First-principles data

| compound | symmetry | system | functional | result |
|---|---|---|---|---|
| hexagonal tungsten trioxide | P6/mmm, #191 | Ti incorporated on the W sublattice (Ti<sub>W</sub>), 11.1% Ti | WC | M<sub>tot</sub> per cell 0.010 Bohr magnetons; highest spin moment of any atom 0.001 Bohr magnetons |
| AuPt<sub>9</sub>V<sub>2</sub> | P4/mmm, #123 | neutral vacant Pt site (Va<sub>Pt</sub>) (site 3 of 4), 24-atom cell, from the pure elements | PET-OMat-S (machine-learned potential) | energy of formation 1.62 eV |